Computed values

Compound; Space group; System; Method; Result
B20 cobalt monogermanide(1 1 1) surface; -; -; r2SCAN; surface energy per unit area 1.42 J/m²
LuFe2Co intermetallic; R-3m, #166; -; r2SCAN; volume per atom 14.8 Å3/atom
Ti2NbPd intermetallic; Fm-3m, #225; -; r2SCAN; volume per atom 16.0 Å3/atom
TcAl2 intermetallic; Fddd, #70; -; r2SCAN; "maximum magnetic moment on an individual atom 0.68 Bohr magnetons; magnetization 0.21 T; abs(P(EF)) 18 %; energy of the lowest non-ferromagnetic order relative to the ferromagnetic state 12.8 meV per magnetic atom"
AsTeSe2; P1, #1; -; vdW-DF3-opt2; formation energy 0.02 eV atom⁻¹
CuIn2AsTe2; I-4m2, #119; -; r2SCAN+rVV10; formation energy -0.34 eV atom⁻¹
SrBrCl; F-43m, #216; -; r2SCAN; "elastic shear modulus 11 GPa; modulus of elasticity in tension 29 GPa"
LaBN; Cmcm, #63; -; r2SCAN; volume per atom 14.3 Å3/atom
ZrGeTe; P4/nmm; -; r2SCAN; "elastic shear modulus 34 GPa; modulus of elasticity in tension 80 GPa"
Sr5Bi3 intermetallic; P63/mcm, #193; (10-12) facet; r2SCAN+rVV10; surface energy per unit area 0.63 J/m²
IrZn3; Pm-3m; -; r2SCAN; "mass density 11.86 g/cm3; formation energy with respect to competing phases 47 meV atom⁻¹; atomisation energy per atom 3.11 eV atom⁻¹; electronic DOS g(EF) 0.38 per eV per atom"
K2(NO2)(NO3); Ima2, #46; -; r2SCAN; net magnetic moment μ 0.00 μB/atom
TaGa2 intermetallic; Cmcm, #63; (1 3 1) facet; the study of adsorption in BEEF-vdW (on RPBE's structures); σ_BEEF-vdW(ΔE_ads(H)) 0.06 eV
CaBi2Te4 (calcium bismuth telluride); R-3m, #166; (0001) facet; the study of adsorption in HSE06+D4 (starting from r2SCAN+rVV10's structures); energy of adsorption of CO from the D4-corrected HSE06 hybrid functional -0.10 eV
Ba5Bi2O2 (barium bismuth oxide); Pnma, #62; -; r2SCANh; volume per atom 36.0 Å3/atom
Hf7Ti(CN2)4N8; P3m1; -; r2SCANh; volume per atom 12.1 Å3/atom